Computed values

## 2H-AlN, (Ca$_{\mathrm{Al}}$–Zn$_{\mathrm{Al}}$) defect complex, charge +1, spin 3/2, about Cs symmetry, nucleus: Ca with 5 N at 2.19 to 2.74 Å, part of the defect, 2.22 Å from the atom with the most spin
PBEsol on HSE06 geometries results
remark: a state with opposed spins is lower; the ground state is unsure; the isotropic part lacks core polarization
A$_{iso}$(⁴³Ca): 3.94 MHz
anisotropic ⁴³Ca hyperfine constant b (A∥ = a + 2b): 2.49 MHz